Computed values

third intermediate in the aqueous cleavage of the Si-N bond of Si(NH2)F2-NHSiH3 (a cluster model of silicon nitride) by HF2⁻ with NH4⁺, 3 further explicit waters, etchant at 1 mol/L, its parts already together, associative path; at this point: adduct
functional: ωB97M-V/SMD//B3LYP-D4
WBI of the Si–N bond to the leaving group: 0.66
intrinsic atomic orbital (IAO) charge on the Si center: 1.90 e
IAO charge q(N) of the leaving atom: -1.21 e
Si-O Wiberg bond order (new bond): 0.45

third transition state for H3PO4-assisted hydrolysis of the Si–N bond in the silicon nitride cluster model Si(NH2)3-NH2 in aqueous solution, 3 further explicit waters, etchant at 1 mol/L, associative path; at this point: H transfer
functional: ωB97M-V/SMD//B3LYP-D4
WBI of the Si–N bond to the leaving group: 0.63
intrinsic atomic orbital (IAO) charge on the Si center: 1.75 e
IAO charge q(N) of the leaving atom: -0.91 e

third transition state in the aqueous cleavage of the Si-N bond of Si(OH)F2-NHSiH3 (a cluster model of silicon nitride) by HF2⁻ with NH4⁺, 3 further explicit waters, etchant at 1 mol/L, its parts already together, associative path; at this point: Si-O forms
functional: ωB97M-V/SMD//B3LYP-D4
WBI of the Si–N bond to the leaving group: 0.44
intrinsic atomic orbital (IAO) charge on the Si center: 1.97 e
IAO charge q(N) of the leaving atom: -0.94 e
forming-bond Si–O Wiberg index: 0.12

first intermediate on the Si–N cleavage pathway for OH⁻ attack on the SiN_x model cluster SiF3-NHSi(NH2)3 in water, 3 further explicit waters, etchant at 1 mol/L, associative path; at this point: adduct
functional: ωB97M-V/SMD//B3LYP-D4
WBI of the Si–N bond to the leaving group: 0.76
intrinsic atomic orbital (IAO) charge on the Si center: 1.95 e
IAO charge q(N) of the leaving atom: -1.20 e
Si-O Wiberg bond order (new bond): 0.68

the tenth transition state in the aqueous cleavage of the Si-N bond of Si(NH2)3-N(SiH3)2 (a cluster model of silicon nitride) by HF with H3PO4, 3 further explicit waters, etchant at 1 mol/L, its parts already together, associative path; at this point: Si-N breaks
functional: ωB97M-V/SMD//B3LYP-D4
WBI of the Si–N bond to the leaving group: 0.10
intrinsic atomic orbital (IAO) charge on the Si center: 1.84 e
IAO charge q(N) of the leaving atom: -1.17 e

second intermediate in the cleavage of the Si–N bond of the SiCN cluster model Si(CH3)2(NH2)-NHSiH3 by H2F3⁻ in aqueous solution, 3 further explicit waters, etchant at 1 mol/L, associative path; at this point: adduct
functional: ωB97M-V/SMD//B3LYP-D4
WBI of the Si–N bond to the leaving group: 0.60
intrinsic atomic orbital (IAO) charge on the Si center: 1.64 e
IAO charge q(N) of the leaving atom: -0.97 e
Si-F Wiberg bond order (new bond): 0.46

sixth transition state in the aqueous cleavage of the Si-N bond of Si(NH2)2(OH)-NH2 (a cluster model of silicon nitride) by HF with H3PO4, 3 further explicit waters, etchant at 1 mol/L, its parts already together, associative path; at this point: Si-N breaks
functional: ωB97M-V/SMD//B3LYP-D4
WBI of the Si–N bond to the leaving group: 0.08
intrinsic atomic orbital (IAO) charge on the Si center: 1.90 e
IAO charge q(N) of the leaving atom: -0.85 e